Calculations on tetragonal AgIn$_3$ (P4/mmm) with PBE yield an E$_{form}$ of 0.01 eV atom⁻¹. Calculations on orthorhombic FeNiB (Fmmm) with PBE yield an E$_{form}$ of -0.25 eV atom⁻¹. With PBEsol, we obtain for orthorhombic Sc$_2$In$_3$AlN$_6$ (Pmm2) (pressure: 4 GPa) a hole effective mass (harmonic mean over directions) of 0.474 m_0. Calculations on tetragonal CoNbF$_6$ (P4$_2$/mcm) with r2SCAN yield a total magnetic moment per atom of 0.50 μ_B/atom. Calculations on tetragonal MnGa (P4/mmm) (cell parameters taken from TiGa) with WC yield a DOS within ~0.2 eV of E$_F$ of 0.613 states/eV per atom, a mean Fermi speed of 4.322 10⁵ m/s, a spin polarisation of the electronic states near the Fermi level of -31.63 % and a largest atomic spin magnetic moment of 2.954 μB. Calculations on triclinic LuAgV$_4$O$_{12}$ (P$\bar{1}$) with PBEsol (remark: doubtful) yield an effective mass of electrons of 2.59 m_0. Calculations on rhombohedral TiMoN$_2$ (R$\bar{3}$m) (pressure: 3 GPa) with PBE yield a theoretical band gap of 0.00 eV. With r2SCAN, we obtain for W2MoS9 (Cmmm) (at 1 GPa) a unit cell dimension a of 9.025 Å, a cell parameter along the b axis of 15.62 Å, a c lattice constant of 4.641 Å, a density of 3.817 g/cm3, a mean NN distance of 2.324 Å and a minimum first-shell distance around Mo of 2.321 Å.